Calculated properties

We ran harmonic transition-state theory on rev-vdW-DF2 on the reaction (CH3)2NNH2* → N(CH3)2* + NH2* on Ru(0001) precovered with 1.9 (EtCp) per nm² (1.59 nm² surface supercell) (remark: this method missed its lab check on clean surfaces' barriers; any barrier to entering the layer is left out; may be too fast, as any rise to the separated fragments isn't counted) and found that its log10 of the reactive sticking probability at 300 °C, assuming no blocking by the layer is 0.0. We ran harmonic transition-state theory on optB88-vdW//rev-vdW-DF2 on the reaction Mo(C6H6)2* → Mo(cyclo[CCHCHCHCHCH])(C6H6)* + H* on Mo(110) precovered with 1.7 C6H6 per nm² (1.75 nm² cell) (remark: the same calculation in rev-vdW-DF2 missed its lab check on clean surfaces' barriers; any barrier to entering the layer is left out; may be too fast, as any rise to the separated fragments isn't counted) and found that its log10 of the reactive sticking probability at 300 °C, assuming no blocking by the layer is 0.0.